First-principles data

VASP (PBEsol, Makov-Payne) run on complex of a 4-fold coordinated vacancy with neighboring Ti and Y atoms in HfO2 for Δμ(O) = −4.15 eV (remark: Fermi level 2 eV below the conduction edge) finished: formation energy = 1.90 eV